Computed values

crystal, space group, functional, result
ZrNb2C3, Immm, DFT (r2SCAN), plasma frequency 6.10 eV; rms Fermi velocity 7.47 ×10⁵ m/s; resistivity times mean free path 10.1 ×10⁻¹⁶ Ω m²; lowest plasma frequency 5.53 eV; highest plasma frequency 6.51 eV; resistivity times mean free path along best axis 8.90 ×10⁻¹⁶ Ω m²
ThTcAl, Pnma, DFT (r2SCAN), plasma frequency 2.28 eV; rms Fermi velocity 3.12 ×10⁵ m/s; resistivity times mean free path 31.2 ×10⁻¹⁶ Ω m²; lowest plasma frequency 1.86 eV; highest plasma frequency 2.61 eV; resistivity times mean free path along best axis 24.4 ×10⁻¹⁶ Ω m²
CrFe3Rh4, P4/mmm, DFT (r2SCAN), plasma frequency 2.65 eV; rms Fermi velocity 2.50 ×10⁵ m/s; resistivity times mean free path 20.9 ×10⁻¹⁶ Ω m²; spin polarisation of current 43 %
Ba3InGe, Fmmm, DFT (r2SCAN), plasma frequency 2.17 eV; rms Fermi velocity 3.59 ×10⁵ m/s; resistivity times mean free path 41.3 ×10⁻¹⁶ Ω m²; lowest plasma frequency 1.63 eV; highest plasma frequency 2.96 eV; resistivity times mean free path along best axis 25.8 ×10⁻¹⁶ Ω m²